First-principles data

DFT (r2SCAN) run on AgRh₅Sc₆ (Immm, orthorhombic) finished: g(E_F) = 0.50 per eV per atom
DFT (r2SCAN) run on F₆Fr₂Gd (P-62m, hexagonal) finished: g(E_F) = 1.04 per eV per atom
DFT (r2SCAN) run on B₆Hf₂Ta (P6/mmm, hexagonal) finished: g(E_F) = 0.19 per eV per atom
DFT (r2SCAN) run on Mg5Ga6 (Cmmm) finished: g(E_F) = 0.26 per eV per atom
DFT (r2SCAN) run on Al₆Ga₁₂Mg (R-3, rhombohedral) finished: g(E_F) = 0.37 per eV per atom
r2SCAN+rVV10 run on Ba₃Bi₄Sc₂ (C2/m, monoclinic) finished: g(E_F) = 0.19 per eV per atom
DFT (r2SCAN) run on Nb₃Pt₂V₃ (Pmm2, orthorhombic) finished: g(E_F) = 0.77 per eV per atom
DFT (r2SCAN) run on AsNi₆ (P4/mmm, tetragonal) finished: g(E_F) = 1.24 per eV per atom
DFT (r2SCAN) run on NO₂Sc₆ (R-3, rhombohedral) finished: g(E_F) = 0.43 per eV per atom
DFT (r2SCAN) run on Ba₄BiO₁₂Sn₃ (Im-3m, cubic) finished: g(E_F) = 0.14 per eV per atom
DFT (r2SCAN) run on CoLa₈Pd₂Rh (P2/m, monoclinic) finished: g(E_F) = 0.81 per eV per atom
DFT (r2SCAN) run on Al₁₂Mo (Im-3, cubic) finished: g(E_F) = 0.27 per eV per atom
DFT (r2SCAN) run on Ca₂Pt₆Si₃ (P-62m, hexagonal) finished: g(E_F) = 0.33 per eV per atom
DFT (r2SCAN) run on C₄Ni₁₃Y₄ (Cmmm, orthorhombic) finished: g(E_F) = 0.44 per eV per atom
DFT (r2SCAN) run on AlCoY₄ (C2/c, monoclinic) finished: g(E_F) = 0.76 per eV per atom
r2SCAN+rVV10 run on CuSn2Sb3 (Cc) finished: g(E_F) = 0.053 per eV per atom
DFT (r2SCAN) run on Rh₂TaTi₃ (P4/mmm, tetragonal) finished: g(E_F) = 0.67 per eV per atom
DFT (r2SCAN) run on As₂Pd₃Y (C2/m, monoclinic) finished: g(E_F) = 0.42 per eV per atom
DFT (r2SCAN) run on Ir₃NiRu₂ (C2/m, monoclinic) finished: g(E_F) = 0.87 per eV per atom
DFT (r2SCAN) run on As₄Co₃CuLa₂ (P-4m2, tetragonal) finished: g(E_F) = 0.33 per eV per atom
DFT (r2SCAN) run on PdPt₂Sn₄ (R-3m, rhombohedral) finished: g(E_F) = 0.30 per eV per atom
DFT (r2SCAN) run on Al₄Cu₃Sr₂Zn (P-4m2, tetragonal) finished: g(E_F) = 0.46 per eV per atom
DFT (r2SCAN) run on Co₂Ni₃Pt₃ (Immm, orthorhombic) finished: g(E_F) = 0.86 per eV per atom
DFT (r2SCAN) run on V2CrRu (P4/mmm) finished: g(E_F) = 0.54 per eV per atom
DFT (r2SCAN) run on HfMnSi (P-62m, hexagonal) finished: g(E_F) = 0.35 per eV per atom
DFT (r2SCAN) run on Ga₃Hf₃Pd₂Rh (P-6, hexagonal) finished: g(E_F) = 0.22 per eV per atom
DFT (r2SCAN) run on CrNb₃S₆ (P6₃22, hexagonal) finished: g(E_F) = 0.13 per eV per atom
DFT (r2SCAN) run on Al₉Ir₃Mg₂ (Cmcm, orthorhombic) finished: g(E_F) = 0.31 per eV per atom
DFT (r2SCAN) run on ReSi₃U₂ (P6₃/mmc, hexagonal) finished: g(E_F) = 1.05 per eV per atom
DFT (r2SCAN) run on B₂CrW (Amm2, orthorhombic) finished: g(E_F) = 0.52 per eV per atom
DFT (r2SCAN) run on GaPdTb (Pnma, orthorhombic) finished: g(E_F) = 0.55 per eV per atom
DFT (r2SCAN) run on Nb₅RuTa₂ (Pbam, orthorhombic) finished: g(E_F) = 0.87 per eV per atom